HSE06+D3(BJ)//r²SCAN+rVV10 run on 2-atom Mo cluster supported on α-cristobalite SiO2(101) with a single-silanol density of 4.9 nm⁻², lowest form found, unreacted with the surface (remark: the same calculation in r2SCAN+rVV10 missed its lab check; rests on an intact structure that is metastable against reacting with the surface) finished: binding energy per atom against free atoms (positive if bound) = 1.75 eV
HSE06+D3(BJ)//r²SCAN+rVV10 run on Au6 cluster on defective freestanding 1L-MoS2, with 1 of every 16 top-face S atoms missing, lowest form found, unreacted with the surface (remark: the same calculation in r2SCAN+rVV10 missed its lab check) finished: binding energy per atom against free atoms (positive if bound) = 2.59 eV
rev-vdW-DF2 run on a 5-atom Sn cluster on bare Si(100), with buckled dimers (p(2×2)), lowest form found, unreacted with the surface (remark: the same calculation in r2SCAN+rVV10 missed its lab check; the program warned about an electronic state; the flat form isn't level) finished: binding energy per atom against free atoms (positive if bound) = 3.71 eV
DFT (PBEsol) run on Sn_4/TiN(100) (clean surface), lowest form found, unreacted with the surface (remark: the same calculation in r2SCAN+rVV10 missed its lab check; the program warned about an electronic state) finished: binding energy per atom against free atoms (positive if bound) = 3.34 eV